[LDA] Mo3 Ta2 V1 in P4/mmm, No. 123 (remark: doubtful: it includes the strain energy of another functional's geometry): formation energy from the elements = -0.13 eV per atom
[PET-MAD-S 1.6 (machine-learned potential)] BaMg4Ga2Si in P4/mmm (remark: without LO-TO splitting): top zone-centre optical mode = 279 cm-1
[WC+SOC] Ir1 Pt1 Rh1 Ti1 in Pmmm, No. 47, +3% uniaxial strain along [100], other dimensions held: calculated energy gap = 0.00 eV
[HSE06] C2 Si1 Ti1 in R3m, No. 160, +2% biaxial strain in the (0001) plane: calculated energy gap = 1.86 eV
[PBEsol+DMFT] Co2 Mn1 Pd1 in P4mm, No. 99: largest local d moment surviving at long times in the paramagnet = 3.587 Bohr magnetons, highest instantaneous on-site magnetic moment of the d electrons = 3.739 Bohr magnetons
[LDA] Fe2 Mn1 Si1 in Fm-3m, No. 225, +0.75% uniaxial strain along [001]: N(E) within ~0.2 eV of EF = 1.026 states/eV per atom, ⟨vF⟩ = 1.318 10⁵ m/s, spin polarization P close to the Fermi level = 95.26 %, largest single-site spin moment (m_max) = 2.272 Bohr magnetons
[PBEsol] In4 Ni1 Pd1 in P4/mmm, No. 123 (remark: without LO-TO splitting): top zone-centre optical mode = 187 cm-1
[LMBJ] ordered Ga0.5In0.5S in R3m, No. 160 (remark: doubtful: the gap is so narrow that the bands may be inverted): conduction-band effective mass = 0.21 m_e
[GFN1-xTB (tight binding)] As1 B2 N1 in P-4m2, No. 115, at 4 GPa (remark: without LO-TO splitting): top zone-centre optical mode = 866 cm-1
[PBEsol] Sn3GeSi in R3m, +5.4% shear strain between [1-100] and [0001]: calculated energy gap = 0.00 eV
[PBEsol] ordered Ba2MgSb1.5As0.5 in Cm, No. 8: formation energy from the elements = -0.99 eV per atom
[optB88-vdW] Sb3O4I in P4/mmm: direction-averaged hole mass mh (harmonic mean) = 0.623 m_e